Q: What does a calculation of effective masses (r²SCAN on HSE06's structure, without spin-orbit coupling) give for Pb2HfTiO6 (I4mm)?
A: The hole effective mass in the lightest direction is 0.47 m_e, the highest hole effective mass in any crystal direction is 1.10 m_e, the vertical energy spacing from the valence band edge to the next band below is 0.60 eV, the smallest vertical gap to the next band up among states near the conduction band edge is 0.14 eV and the closest approach in energy of the top valence band to the next lower band around the VBM is 0.48 eV.

Task: estimate the a calculation of effective masses (r²SCAN on HSE06's structure, without spin-orbit coupling) result for Ba2PbTeO6 (R-3).
Answer: hole effective mass in the lightest direction 0.96 m_e, highest hole effective mass in any crystal direction 1.01 m_e, vertical energy spacing from the valence band edge to the next band below 0.99 eV, minimum vertical separation between the two lowest conduction bands near the CBM (r2SCAN) 1.91 eV and closest approach in energy of the top valence band to the next lower band around the VBM 0.91 eV

Task: estimate the a calculation of effective masses (r²SCAN on HSE06's structure, without spin-orbit coupling) result for HgSb2O6 (P-31m).
Answer: hole effective mass in the lightest direction 0.88 m_e, highest hole effective mass in any crystal direction 1.41 m_e, vertical energy spacing from the valence band edge to the next band below 0.00 eV, minimum vertical separation between the two lowest conduction bands near the CBM (r2SCAN) 4.81 eV and closest approach in energy of the top valence band to the next lower band around the VBM 0.00 eV

Task: estimate the a calculation of effective masses (r²SCAN on HSE06's structure, without spin-orbit coupling) result for CdZnGe2O6 (R3).
Answer: hole effective mass in the lightest direction 2.49 m_e, highest hole effective mass in any crystal direction 6.12 m_e, vertical energy spacing from the valence band edge to the next band below 0.20 eV, smallest vertical gap to the next band up among states near the conduction band edge 3.85 eV, closest approach in energy of the top valence band to the next lower band around the VBM 0.03 eV and splitting between the spin-up and spin-down conduction band minima 0.00 eV